According to r²SCAN, cubic FeHfRuSn (F-43m) (remark: may be too low, without LO-TO splitting) has a maximum phonon frequency of 235 cm^-1. According to r²SCAN, tetragonal Cu2HgO4 (I4_1/a) has a Fröhlich polaron constant α of conduction electrons of 0.650, an electron polaron binding energy of 19 meV, a polaron mass for electrons of 1.1 m_e, a Fröhlich polaron coupling constant for holes of 1.16, a hole polaron binding energy of 34 meV and a polaron-renormalised hole mass of 3.6 m_e. At the r²SCAN level, cubic Cr4InNiSe8 (F-43m) (at 300 K) shows a lattice heat conductivity of 8.4 W/m·K, a κL (isotopically pure) of 8.6 W/m·K, a lattice contribution to the thermal conductivity with 100 nm grains of 4.2 W/m·K, a lattice thermal diffusivity αL of 4.6 mm²/s, a ρc_v of 1.83 MJ/(m³ K) and a Cv-weighted anharmonic phonon linewidth as % of frequency of 0.70. At the r²SCAN level, orthorhombic La3O6Sc (Cmc2_1) shows a frequency of the strongest IR mode of 263 cm^-1, a highest infrared intensity among the vibrational modes of 900 km/mol, a ΣI_IR of 8973 km/mol and a frequency of the highest polar LO mode of 647 cm^-1. At the r²SCAN level, ZnSn(BO3)2 (R-3) (at 600 K) shows a cubic anharmonic force as a percentage of the harmonic force at classical thermal displacements of 18, a percentage of the inverse lifetime of heat-carrying phonons due to four-phonon collisions of 14 and an off-diagonal contribution to lattice thermal conductivity in percent of 9. At the r2SCAN+U level, hexagonal Fe2(SeO3)3 (iron(III) selenite) (P6_3/m) shows a square root of the per-axis mean-square displacement (MSD) of Fe at 298 K of 0.123 angstrom, a square root of the per-axis mean-square displacement (MSD) of Se at 298 K of 0.116 angstrom and a square root of the per-axis mean-square displacement (MSD) of O at 298 K of 0.137 angstrom. According to r²SCAN, CaSeO3 (Pnma) has a maximum phonon frequency of 821 cm^-1, an ωLO,max at Γ of 821 cm^-1, an arithmetic mean of the phonon frequencies of 340 cm^-1, a Debye characteristic temperature from the first moment of the phonon spectrum of 653 K, a width of the widest forbidden frequency range between phonon bands of 173 cm^-1 and a zero-point energy correction of 63.3 meV atom⁻¹. According to r2SCAN+rVV10, Ca6Se5S (C2/m) (at 600 K) has a lattice thermal conductivity κL of an individual 100 nm crystallite along the a axis of 3.4 W/m·K, a lattice thermal conductivity along the b axis within a single 100 nm grain of 3.2 W/m·K and a c-axis lattice thermal conductivity of a single 100 nm grain of 3.4 W/m·K. According to r²SCAN, tetragonal CuGa7Sr2 (P-4m2) has an energy below which phonons contribute half of the electrical resistivity at 77 K of 6.6 meV. According to HSE06 with spin–orbit coupling, holes in β-MoO3 (P21/c) has a max. power factor/τ (T = 300 K) of 30 ×10¹⁰ W/(m K² s), a max. power factor/τ (T = 600 K) of 52 ×10¹⁰ W/(m K² s) and a max. power factor/τ (T = 900 K) of 64 ×10¹⁰ W/(m K² s). At the r²SCAN level, AuCd-type MoPt shows a pressure dependence ∂νi/∂P of the highest-frequency vibration of 1.8 cm-1/GPa, a Grüneisen parameter γi of the highest-wavenumber mode of 2.42, a smallest Gruneisen parameter of phonon modes at 50 cm-1 and above of 1.9 and an incompressibility of 295 GPa. According to r2SCAN+rVV10, laitakarite (Bi4Se3) (R-3m) has a square root of the per-axis mean-square displacement (MSD) of Bi at 298 K of 0.124 angstrom and a square root of the per-axis mean-square displacement (MSD) of Se at 298 K of 0.107 angstrom. According to r²SCAN, orthorhombic GaNOZn (Pca2_1) has a largest component of the Pockels tensor of 1.11 pm/V, a largest EO figure of merit n³r of 12.2 pm/V and a maximum n³r/ε with ε along the applied field of 1.15 pm/V. At the r²SCAN level, Ag2CdSiTeS3 (Cm) (remark: signs depend on the cell's orientation) shows a piezoelectric constant d31 of 4.2 pC/N, a piezoelectric constant d32 of -4.8 pC/N, a piezoelectric constant d33 of -0.3 pC/N and a piezoelectric constant d35 of -0.3 pC/N. At the r2SCAN with spin–orbit coupling level, orthorhombic bismuth sulphide (remark: The undoped crystal's own electrons and holes change the coefficient by 10 μV/K or more up to 10¹⁸ per cm³ at 900 K, and the second set's often at heavier doping and lower temperature too. Those values hang on the gap, and on giving electrons and holes the same relaxation time. r2SCAN usually makes a gap too narrow. HSE06 gives these bands a gap of 1.46 eV) shows an intrinsic Seebeck coefficient along the a axis at 600 K of -664 uV/K, an intrinsic Seebeck coefficient along the a axis at 900 K of -440 uV/K, a Seebeck tensor component Sbb at 600 K without doping of -361 uV/K, a Seebeck tensor component Sbb at 900 K without doping of -325 uV/K, an undoped c-axis Seebeck coefficient at 600 K of -210 uV/K and an undoped c-axis Seebeck coefficient at 900 K of -158 uV/K. According to r2SCAN+U and HSE06, triclinic CoMoO6Sr2 (P-1) has an ε∞ of 4.89, an ionic contribution to the dielectric constant of 19.6, an index of refraction (n) of 2.21, a birefringence of 0.008, a sub-bandgap reflectance of 0.142 and an electronic part of the polarisability (αel) of 16.7 Å³ per formula unit. According to r²SCAN, tetragonal PtRuSn2Ta2 (I-42d) (at 300 K) has a median free path ℓ of the phonons that carry heat of 87 nm, a median phonon group velocity (heat-carrying modes) of 2.4 km s⁻¹ and a median relaxation time τ of the heat carriers of 30 ps. According to r2SCAN with spin–orbit coupling, electron carriers in orthorhombic CaLi2O7Ta2 (Cmcm) has a 300 K Seebeck coefficient when doped to 1e+18 carriers per cubic centimeter of -519 uV/K, a 300 K Seebeck coefficient when doped to 1e+19 carriers per cubic centimeter of -322 uV/K, a 300 K Seebeck coefficient when doped to 1e+20 carriers per cubic centimeter of -141 uV/K and a 300 K Seebeck coefficient when doped to 1e+21 carriers per cubic centimeter of -25 uV/K. At the r2SCAN+U and HSE06 level, trigonal FeO6RhSr (P312) shows a frequency of the strongest IR mode of 490 cm^-1, a highest infrared intensity among the vibrational modes of 5976 km/mol, a ΣI_IR of 9602 km/mol and a frequency of the highest polar LO mode of 668 cm^-1. According to r2SCAN+U, orthorhombic BaF5Ni (P2_12_12_1) has a r.m.s. amplitude of vibration of fluorine parallel to the a axis at 298 K of 0.119 angstrom, a √⟨u_b²⟩ of F at 298 K of 0.115 angstrom and an rms displacement of F along c at 298 K of 0.110 angstrom. At the r²SCAN level, monoclinic Mg(IO3)2 (magnesium iodate) (P2_1) shows a formation enthalpy of -0.98 eV atom⁻¹. According to HSE06 with spin–orbit coupling, p-type carriers in monoclinic Cd3SSe2 (Cc) has a 300 K Seebeck coefficient when doped to 1e+18 carriers per cubic centimeter of 512 uV/K, a 300 K Seebeck coefficient when doped to 1e+19 carriers per cubic centimeter of 317 uV/K, a 300 K Seebeck coefficient when doped to 1e+20 carriers per cubic centimeter of 146 uV/K and a 300 K Seebeck coefficient when doped to 1e+21 carriers per cubic centimeter of 49 uV/K. According to r²SCAN, MnP-type platinum monogermanide (Pnma) has a mean force-constant self-term for Pt of 136 N/m and a mean force-constant self-term for Ge of 147 N/m. According to r2SCAN+rVV10 and r2SCAN, monoclinic BiSb3Te6 (Cm) has a Fröhlich polaron constant α of conduction electrons of 0.220, an electron polaron binding energy of 3.4 meV, a polaron mass for electrons of 0.12 m_e, a Fröhlich polaron coupling constant for holes of 0.207, a hole polaron binding energy of 3.2 meV and a polaron-renormalised hole mass of 0.11 m_e.